| crystal | symmetry | system | theory | remark | result |
|---|---|---|---|---|---|
| HoNi₄Au | F4̄3m, cubic | Fe-on-Ni substitution (FeNi), 25% Fe | HSE | doubtful: the cells may be in different spin or electronic states, so their differences needn't come from the stated change | density of states N(E) averaged over approximately E$_{F}$ ± 0.4 eV 0.391 states/eV per atom; near-E$_{F}$ spin polarization -25.69 %; total magnetic moment per cell 8.279 μB; max. atomic spin moment m$_{s}$ 3.840 μB |
| GaAl$_{4}$P$_{4}$As | Cm, monoclinic | Ga$_{\mathrm{i}}^{0}$, 30-atom supercell | r²SCAN | - | max. displacement of host atoms 0.240 Å |
| In$_{3}$Te$_{4}$ | R$\bar{3}$m, rhombohedral | Sb$_{\mathrm{In}}$ (site 1 of 2), 1 out of 12 | rVV10 | - | substitution energy E$_{sub}$ 0.53 eV |
| Sr$_{2}$Cu$_{3}$ZnSn$_{4}$ | C222, orthorhombic | - | r²SCAN+SOC | - | density of states N(E) averaged over approximately E$_{F}$ ± 0.4 eV 0.333 states/eV per atom |
| Ca₂RhGeSn | C2/m | - | HSEsol | - | calculated E$_{gap}$ 0.00 eV |
| NdRu4Sb12 | Im-3 | - | N12 | - | density of states N(E) averaged over approximately E$_{F}$ ± 0.4 eV 0.721 states/eV per atom; near-E$_{F}$ spin polarization 21.69 %; max. atomic spin moment m$_{s}$ 3.271 μB |
| Si2N2O | Cmc21 | Ir substituting for Si, 1 in 24 | HLE17 | - | total magnetic moment per cell 1 μB; max. atomic spin moment m$_{s}$ 0.580 μB |
| Hf$_{4}$Pd | I4/mmm, tetragonal | Mo$_{\mathrm{Hf}}$ (13-fold site), 1 out of 20 | PET-OMat-S (machine-learned potential) | - | substitution energy E$_{sub}$ 0.96 eV |